First-principles data

MgTaAu2 in Pmmm by PET-MAD-S 1.6 (machine-learned potential) -> E_f -0.27 eV/atom
NaPbCl3 in Pm by SevenNet-0 (machine-learned potential) -> E_f -1.48 eV/atom
Rb2AlH5 in P4/mmm by DFT-PBEsol -> elastic constant C13 11.59 GPa, elastic constant C33 58.65 GPa, elastic constant C44 18.96 GPa, VRH Poisson's ratio 0.195, polycrystalline longitudinal elastic wave velocity v_l 4.084 km/s, speed of sound (shear waves, polycrystal) 2.514 km/s
TlSe-type In0.5Ga0.5Te, +2% equibiaxial strain in (110), other strain components zero by DFT-HSE06 -> computed minimum direct energy gap 0.370 eV, E(ε) − E(0) 4.285 meV/atom, mean in-plane stress (negative in compression) 1.133 GPa
ordered CaSe0.25Te0.75 in R3m by DFT-PBEsol -> Voigt–Reuss–Hill shear modulus 2.90 GPa, isotropic Young's modulus in the Voigt–Reuss–Hill (VRH) scheme 8.42 GPa, elastic constant C11 33.64 GPa, elastic constant C12 25.12 GPa, elastic constant C13 24.16 GPa
AgCu2I4 in P-42m, +2.4% (001) biaxial strain by r2SCAN+SOC (remark: doubtful: the average over energy may be far from the value at the Fermi level itself, and can even change the other way) -> density of electronic states g(E) within roughly 0.2 eV on either side of the Fermi level 0.708 states/eV per atom
CsLiS in R-3m by DFT-PBEsol -> volume per atom 30.3 A^3/atom
NaSc2BiO6 in R3, at a pressure of 8 GPa by DFT-r2SCAN -> static k value 12.7
Sn2Ge2S3Se in Cm, +2% (001) biaxial strain by DFT-r2SCAN (remark: doubtful: it relaxed to a cell whose proportions differ from the given one's by over 8%) -> E(ε) − E(0) 2.665 meV/atom, mean in-plane stress (negative in compression) 0.837 GPa
Rb3LaBr6 in C2/m by SevenNet-0 (machine-learned potential) -> E_f -2.00 eV/atom
HfNi2Si2 in I4/mmm, +2% uniaxial strain along [001], other dimensions held by DFT-r2SCAN -> average nearest-neighbor distance ⟨d_NN⟩ 2.387 Å, shortest center-to-vertex distance in the Hf coordination polyhedron 2.879 Å, maximum first-shell bond length around hafnium 3.080 Å
BaAuCu in P-6m2 by DFT-PBEsol -> orientation-averaged ρλ product 21.49 10⁻¹⁶ Ω m², basal-plane ρλ 18.76 10⁻¹⁶ Ω m², ρ_0λ along c 30.31 10⁻¹⁶ Ω m², VRH Poisson's ratio 0.326, polycrystalline longitudinal elastic wave velocity v_l 3.023 km/s, speed of sound (shear waves, polycrystal) 1.536 km/s